Computed values

* AuBr (space group P42/ncm), +2.4% biaxial strain in the (001) plane, other dimensions held: PBE+D3(BJ) computed VBM–CBM gap 1.63 eV
* trigonal Li2ZrF6: DFT (PBEsol) (remark: doubtful) conduction-band effective mass 4.41 m0